rVV10 run on monoclinic Hf3TaSe6Te2 (P2/m) finished: density of states within about 0.4 eV of the Fermi level = 0.321 states/eV per atom, shear modulus (Hill average) = 22.97 GPa, Young's modulus (Hill average) = 56.30 GPa, Poisson's ratio (Hill average) = 0.226